First-principles data

| Compound | Space group | Case | Theory | Result | experimental value |
|---|---|---|---|---|---|
| Nb4VGa3 | I4/mcm | (101) surface plane, 4.4 Å thin film | PBEsol | electronic density of states near the Fermi level (within about 0.2 eV) 0.788 states/eV per atom | - |
| BaAu4Bi | F-43m | Ga substituting for Au, 1 in 16 | r2SCAN | electronic density of states near the Fermi level (within about 0.4 eV) 0.265 states/eV per atom | - |
| Hf2TaSe6 | R-3 | sheet, 4 layers thick | rVV10 | cleavage energy Ecl 0.45 J/m^2 | - |
| MgCd2S3 | P-3m1 | (10-10) surface plane, 6.5 Å thin film | HSE06 | mean nearest-neighbour (NN) spacing 2.435 Å; slab thickness between the outermost nuclei 5.218 Å; minimum atomic pair distance r_min 2.431 Å | - |
| ordered Mg0.4Zn0.6Se0.8Te0.2 | R3m | (11-20) surface plane, 4.1 Å thin film | HSEsol+SOC | ionisation energy 6.45 eV | - |
| NiSn2 | Fm-3m | neutral hydrogen interstitial defect, periodic cell with 24 atoms | r2SCAN | largest displacement of a host atom 0.108 Å | - |
| Mg4RhNi | P4/mmm | (110) surface plane, 11.0 Å thin film | TM | calculated band gap 0.00 eV | - |
| Ta2NbGe2 | P4/mbm | (100) surface, 10.2 Å film | HSE06 | calculated band gap 0.00 eV | - |
| PtPd14Cu | Amm2 | neutral platinum-on-palladium antisite (site 3 of 7), periodic cell with 48 atoms | HISS | electronic density of states near the Fermi level (within about 0.4 eV) 1.018 states/eV per atom | - |
| Gd2S3-type yttrium sesquioxide | Pnma | (001) surface plane, 19.2 Å thin film | HSE06 | ionisation energy 4.90 eV | - |
| 1T-tantalum disulphide | - | germanium-for-tantalum substitution, 1 in every 9 substituted | optB88-vdW | electronic density of states near the Fermi level (within about 0.4 eV) 0.400 states/eV per atom | - |
| Bi2S3 (bismuth sulphide) | R-3c | (0001) surface plane, 12.4 Å thin film | HSE06 | calculated band gap 1.93 eV | bulk Bi2S3 (orthorhombic, Pnma): band gap = 1.25 eV |
| SrAu11Cu | P-1 | neutral Au vacancy (next to 10 Au), 26-atom cell | r2SCAN+D3(BJ)-ATM | electronic density of states near the Fermi level (within about 0.4 eV) 0.255 states/eV per atom | - |
| TaSe3 (tantalum triselenide) | P21/m | - | r2SCAN+SOC | electronic density of states near the Fermi level (within about 0.4 eV) 0.170 states/eV per atom | - |
| BaSnSO2 | P4/mmm | - | r2SCAN | average volume per atom 17.9 Å^3/atom | - |
| Ba2PtAl | R3m | (11-20) surface plane, 4.4 Å thin film | WC | E_vac − EF 1.70 eV | - |